{"compound": "Mg2Sn3O8", "space_group": "C2/m", "system": "on the lattice of Mg2Ru3O8", "method": "r2SCAN", "elastic Debye temperature θ_D [K]": 366.4}
{"compound": "intermetallic MgScTa", "space_group": "I4mm, #107", "method": "PBEsol", "elastic Debye temperature θ_D [K]": 266.1}
{"compound": "Sn", "space_group": "P43212", "method": "r2SCAN", "elastic Debye temperature θ_D [K]": 215.4, "measured": "Sn (tetragonal, I41/amd): Debye temperature 195 K (approximate)"}
{"compound": "RbNa2Li3P2", "space_group": "R-3m", "method": "PBEsol", "elastic Debye temperature θ_D [K]": 305.6}
{"compound": "Nb8CuNi3", "space_group": "C2/m", "method": "r2SCAN", "elastic Debye temperature θ_D [K]": 371.8}
{"compound": "MgGa2O4 (magnesium gallium oxide)", "space_group": "Cmce, #64", "method": "PBEsol", "elastic Debye temperature θ_D [K]": 547.2}
{"compound": "intermetallic Nb2WAl", "space_group": "P4/mmm, #123", "method": "r2SCAN", "elastic Debye temperature θ_D [K]": 372.8}
{"compound": "intermetallic Ti3Sn", "space_group": "Pm-3m, #221", "system": "constrained to the Sc3Sn lattice", "method": "r2SCAN", "elastic Debye temperature θ_D [K]": 306.6}
{"compound": "Ti3N2O", "space_group": "C2/m, #12", "method": "PBEsol", "elastic Debye temperature θ_D [K]": 834.9}
{"compound": "intermetallic NbNi3", "space_group": "R-3m, #166", "method": "SevenNet-l3i5 (machine-learned potential)", "elastic Debye temperature θ_D [K]": 319.8}
{"compound": "MgCdHg2S4", "space_group": "Pmm2", "system": "on the lattice of MgCdHg2Se4", "method": "r2SCAN", "elastic Debye temperature θ_D [K]": 211.9}
{"compound": "Sr4MgO5 (strontium magnesium oxide)", "space_group": "I4/m, #87", "method": "PBEsol", "elastic Debye temperature θ_D [K]": 470.1}